Simulation summary

r2SCAN+rVV10 run on a-SiO2 slab with 4.1 surface OH per nm², NH3 adsorbed on a full inhibitor layer of acetic acid (bound by AcOH + OH* → C2H3O2* + H2O; 3.4 per nm²), slab cell with a surface area of 1.45 nm² (remark: one patch of a glass that a learned potential made; the slab has a lower form) finished: change in the cell's dipole moment on adsorption (positive if its positive end points outward) = 0.27 e Å, zero-point energy (ZPE) contribution to the adsorption energy = 0.08 eV, adsorption entropy ΔS_ads at 250 °C and 1 bar, harmonic approximation = -135 J/(mol K)
r2SCAN+rVV10 run on a-Al2O3 slab with 7.2 surface OH per nm², pivalic acid adsorbed, slab cell with a surface area of 1.11 nm² (remark: includes a surface proton's move; one patch of a glass that a learned potential made; the slab has a lower form) finished: change in the cell's dipole moment on adsorption (positive if its positive end points outward) = 0.39 e Å, zero-point energy (ZPE) contribution to the adsorption energy = 0.01 eV, adsorption entropy ΔS_ads at 250 °C and 1 bar, harmonic approximation = -199 J/(mol K)